| Crystal | Space group | Case | Theory | Remark | Result |
|---|---|---|---|---|---|
| RaPtBr3Cl3 | #8 | - | DFT-r2SCAN | doubtful | effective mass of electrons 0.52 m₀ |
| Nb2GeO6 | #9 | vanadium on the Nb site (site 2 of 2), 1 in 8 | SCAN+rVV10 | - | theoretical widest band gap in the vicinity of the Fermi level 1.660 eV; theoretical gap between the highest occupied and lowest unoccupied levels 1.660 eV |
| Fe4CoPtNi2 | #25 | Cr_Fe (next to 4 Co, 4 Fe, 2 Ni and 2 Pt), 1 in 16 | MACE-MPA-0 (machine-learned potential) | - | substitutional energy 0.3 eV |
| MnCuGa | #194 | Fe_Cu, 1 in 12 | BEEF-vdW | doubtful: it includes the strain energy of another functional's geometry | substitutional energy 0.1 eV |